Simulation summary

the reaction Ni(EtCp)2(g) + SiH3N(CH3)2(g) → NiSi(s) + 2 cyclo[C(CHCH3)CHCHCHCH](g) + CH3NCH2(g) + 3 H2(g) was studied in r²SCAN+rVV10//rev-vdW-DF2 (remark: this method missed its lab check, putting depositions too far uphill), where its reaction energy without zero-point or thermal corrections equals 2.55 eV, its reaction free energy at 200 °C with each gas at 1 bar equals -0.51 eV, its reaction free energy at 300 °C with each gas at 1 bar equals -1.03 eV and its reaction free energy at 400 °C with each gas at 1 bar equals -1.56 eV.
Within RPBE//rev-vdW-DF2, the reaction 5 MoO2Br2(g) + 18 SiH3N(CH3)2(g) → Mo5Si3(s) + 18 HN(CH3)2(g) + 5 SiBr2(g) + 10 SiO(g) + 18 H2(g) (remark: this method missed its lab check, putting depositions too far uphill) is found to have a reaction energy without zero-point or thermal corrections of 15.30 eV, a reaction free energy at 200 °C with each gas at 1 bar of -1.80 eV, a reaction free energy at 300 °C with each gas at 1 bar of -5.34 eV and a reaction free energy at 400 °C with each gas at 1 bar of -8.84 eV.
the reaction Ni(iPr-dad)2(g) + 12 HCOOH(g) → Ni(s) + 4 HCN(g) + 24 CO(g) + 26 H2(g) (iPr-dad: 1,4-diisopropyl-1,4-diazabutadiene) was studied in optB88-vdW//rev-vdW-DF2 (remark: this method missed its lab check, putting depositions too far uphill), where its reaction energy without zero-point or thermal corrections equals 37.27 eV, its reaction free energy at 200 °C with each gas at 1 bar equals 3.00 eV, its reaction free energy at 300 °C with each gas at 1 bar equals -2.71 eV and its reaction free energy at 400 °C with each gas at 1 bar equals -8.47 eV.
Within r²SCAN+rVV10//rev-vdW-DF2, the reaction 5 Ti(N(CH3)2)4(g) + 3/2 Si3H8(g) → Ti5Si3(s) + 20 CH3NCH2(g) + 13 H2(g) + 3/2 SiH4(g) (remark: this method missed its lab check, putting depositions too far uphill) is found to have a reaction energy without zero-point or thermal corrections of 28.94 eV, a reaction free energy at 200 °C with each gas at 1 bar of 7.26 eV, a reaction free energy at 300 °C with each gas at 1 bar of 3.48 eV and a reaction free energy at 400 °C with each gas at 1 bar of -0.33 eV.